Calculated properties

According to r²SCAN on r²SCAN+rVV10 geometries, a surface O atom (bonded to 2 Hf, and to C of the adsorbate; 0.2 Å below the adsorbate-free surface's top heavy atom) beside intact adsorbed CO2 on HfO₂(001) (monoclinic, clean surface) (surface concentration Γ = 0.95 nm⁻²) (remark: the surface is metastable, as it has a lower form) has an atoms-in-molecules (AIM) charge on O in the ground state of -1.27 e and a Q_Bader of O (final state, incl. core-hole charge) of -0.74 e.